First-principles data

r2SCAN meta-GGA predicts that a Pb substitutional on Ga (PbGa) in LaGa [C2/c] (1 out of 14) has a substitution energy of -0.1 eV. revTPSS predicts that a (010) slab of HfSiC<sub>2</sub> [Pmc2<sub>1</sub>] (thickness t = 12.4 Å) has a calculated direct band gap of 0.327 eV. AM05 predicts that a (11-20) slab of TiNb<sub>2</sub>Ru<sub>3</sub> [P-3m1] (thickness t = 4.4 Å) has a DOS near E<sub>F</sub> (about ±0.2 eV) of 0.830 states/eV per atom. GGA-PBEsol gives SiGe [P21/m] a cell volume per atom of 21 Å^3/atom.